Computed values

[PBEsol on r²SCAN+rVV10 geometries] LaScO3 in its perovskite form, (001) film at +1% biaxial strain, space group P21/m, pseudocubic axes a ≤ b (remark: not checked against measurements): mean Z*aa(La) = 4.31 e, bb component of the Born effective charge tensor averaged over La sites = 3.95 e, ⟨Z*cc⟩ of La = 4.28 e, mean Z*aa(Sc) = 4.03 e, bb component of the Born effective charge tensor averaged over Sc sites = 4.01 e, ⟨Z*cc⟩ of Sc = 4.12 e
[PBEsol on r²SCAN+rVV10 geometries] perovskite SrTiO3 with 2 La for Sr and 1 Sr vacancy in 4 formula units, lowest arrangement found, stress-free, space group Amm2, pseudocubic axes a ≤ b ≤ c (remark: not checked against measurements): mean Z*aa(La) = 4.26 e, bb component of the Born effective charge tensor averaged over La sites = 4.49 e, ⟨Z*cc⟩ of La = 3.84 e, mean Z*aa(Sr) = 2.43 e, bb component of the Born effective charge tensor averaged over Sr sites = 2.53 e, ⟨Z*cc⟩ of Sr = 2.70 e
[PBEsol on r²SCAN+rVV10 geometries] perovskite SrTiO3 with 1 La for Sr and 1 Li for Sr in 8 formula units, lowest arrangement found, stress-free, space group Amm2, pseudocubic axes a ≤ b ≤ c (remark: not checked against measurements): mean Z*aa(La) = 3.91 e, bb component of the Born effective charge tensor averaged over La sites = 4.26 e, ⟨Z*cc⟩ of La = 4.26 e, mean Z*aa(Ti) = 6.87 e, bb component of the Born effective charge tensor averaged over Ti sites = 6.50 e, ⟨Z*cc⟩ of Ti = 6.50 e
[PBEsol on r²SCAN+rVV10 geometries] LaAlO3 in its perovskite form, (001) film at -3% biaxial strain, space group I4/mcm, pseudocubic axes a ≤ b (remark: not checked against measurements): mean Z*aa(La) = 4.36 e, bb component of the Born effective charge tensor averaged over La sites = 4.36 e, ⟨Z*cc⟩ of La = 4.67 e, mean Z*aa(Al) = 2.89 e, bb component of the Born effective charge tensor averaged over Al sites = 2.89 e, ⟨Z*cc⟩ of Al = 2.91 e